DFT results

formula, system, method, remark, thermochemical threshold at 0 K [eV]
gas-phase dissociative attachment (e + HfCl(NH₂)₂ → NH₂ + HfCl(NH₂)⁻), -, r2SCAN-D4//ωB97X-D3(BJ), not checked against measurements, 3.87
the gas-phase dissociative ionization e⁻ + NiMe2 → NiMe + CH3⁺ + 2 e⁻, -, B2GP-PLYP-D3(BJ)//ωB97X-D3(BJ), not checked against measurements; a ground state's spin is unsure; spin-contaminated, 11.89
gas-phase ion-pair formation e⁻ + n-C3F7 → CF3CF2CF⁺ (rearranged) + F⁻ + e⁻, parent molecule: heptafluoropropyl radical, r2SCAN-D4//ωB97X-D3(BJ), not checked against measurements, 10.28
the gas-phase dissociative electron attachment e⁻ + SnF2(NH2)2 → SnF(NH2)2 + F⁻, -, B2GP-PLYP-D3(BJ)//ωB97X-D3(BJ), not checked against measurements, 1.48
dissociation of an isolated SiCl₃ molecule into SiCl₂ and Cl⁻ upon capture of a free electron, -, ωB97M-V//ωB97X-D3(BJ), not checked against measurements, -0.88
process PHF₂(g) + e⁻ → PHF(g) + F⁺(g) + 2e⁻, -, r2SCAN-D4//ωB97X-D3(BJ), not checked against measurements, 22.61
GeHBr⁺ + Br + 2e⁻ channel in electron ionization of gaseous GeHBr₂, -, PBE0-D3(BJ)//ωB97X-D3(BJ), not checked against measurements, 11.26
gas-phase dissociative attachment (e + Mo(CO)₃ → CO + Mo(CO)₂⁻), -, CCSD(T)//ωB97X-D3(BJ), not checked against measurements, 1.10
gas-phase DEA reaction SbH₂I + e⁻ → SbHI⁻ + H, -, CCSD(T)//ωB97X-D3(BJ), not checked against measurements, 0.85
gas-phase dissociative ionization e⁻ + PbMe4 → PbMe3 + CH3⁺ + 2 e⁻, -, B2GP-PLYP-D3(BJ)//ωB97X-D3(BJ), not checked against measurements, 12.16
the gas-phase dissociative ionization e⁻ + Hf(O)H → HfH + O⁺ + 2 e⁻, -, r2SCAN-D4//ωB97X-D3(BJ), not checked against measurements, 21.78
gas-phase dissociative ionization e⁻ + ZnH(iPr) → ZnH⁺ + iPr + 2 e⁻, -, r2SCAN-D4//ωB97X-D3(BJ), not checked against measurements, 10.49
"Br⁻ formation from gaseous AlBr₃(CO) by electron-induced ion-pair dissociation, leaving AlBr₂(CO)⁺", -, PBE0-D3(BJ)//ωB97X-D3(BJ), not checked against measurements, 7.95
"I⁻ formation from gaseous SiHFClI by electron-induced ion-pair dissociation, leaving SiHFCl⁺", -, CCSD(T)//ωB97X-D3(BJ), not checked against measurements, 8.29
gas-phase dissociative attachment (e + Pt(C₂H₄)(CO)₃ → CO + Pt(C₂H₄)(CO)₂⁻), -, PBE0-D3(BJ)//ωB97X-D3(BJ), not checked against measurements, -0.23
the gas-phase dissociative ionization e⁻ + i-C3F7OCH3 → i-C3F7 + OCH3⁺ (rearranged) + 2 e⁻, parent molecule: heptafluoroisopropyl methyl ether, r2SCAN-D4//ωB97X-D3(BJ), -, 11.00